F-covered Re(0001) (1.0 F atoms per nm² on the terrace), etch step *ReF5 + *F → ReF6(g) (the Re is an adatom, and takes F from the terrace), 1.05 nm² surface cell
functional: transition-state theory on r2SCAN+rVV10
remark: not checked against measurements; a higher saddle may lie on the way; the products lie above the transition state
log10 of the barrier-crossing rate constant in s⁻¹ at 25 °C: -7.6
log10 of the barrier-crossing rate constant in s⁻¹ at 250 °C: 0.9
log10 of the barrier-crossing rate constant in s⁻¹ at 600 °C: 5.3

Si(001)-(2×1):H surface, apart from the reacting sites, reaction Si3H8(g) → SiH(SiH3)2* + H* (dissociative adsorption; SiH(SiH3)2 goes to the Ge atom and H to the Si atom) at the two atoms of one dimer (bare Si and bare Ge), 2.36 nm² surface cell
functional: transition-state theory on HSE06-D3(BJ)//r2SCAN+rVV10
remark: r2SCAN+rVV10 missed its lab check on barriers
log k (base 10, s⁻¹) referenced to the adsorbed state, T = 800 °C: 10.9
log k (base 10, s⁻¹) referenced to the adsorbed state, T = 1000 °C: 11.1

Si(110) with H termination away from the reaction site, reaction SiH4(g) → SiH3* + H* (dissociative adsorption) at two bonded surface atoms (bare Si and bare Si), 1.25 nm² surface cell
functional: transition-state theory on HSE06-D3(BJ)//r2SCAN+rVV10 with a ωB97M-V cluster correction
remark: r2SCAN+rVV10 missed its lab check on barriers
log k (base 10, s⁻¹) referenced to the adsorbed state, T = 800 °C: 9.7
log k (base 10, s⁻¹) referenced to the adsorbed state, T = 1000 °C: 10.1

α-cristobalite SiO₂(101) functionalized with 4.9 NH₂ groups per square nanometer, reaction N-H* + ZrCl4 → N-ZrCl3* + HCl (first ligand exchange), 1.63 nm² supercell
functional: transition-state theory on HSE06-D3(BJ)//r2SCAN+rVV10 with a ωB97M-V cluster correction
remark: r2SCAN+rVV10 missed its lab check on barriers; the products lie above the transition state; the surface is metastable, as it has a lower form
decadic logarithm of the unimolecular rate constant (s⁻¹) for reaction of the adsorbed complex at 100 °C: -3.1
decadic logarithm of the unimolecular rate constant (s⁻¹) for reaction of the adsorbed complex at 200 °C: 0.1
decadic logarithm of the unimolecular rate constant (s⁻¹) for reaction of the adsorbed complex at 300 °C: 2.2
decadic logarithm of the unimolecular rate constant (s⁻¹) for reaction of the adsorbed complex at 400 °C: 3.7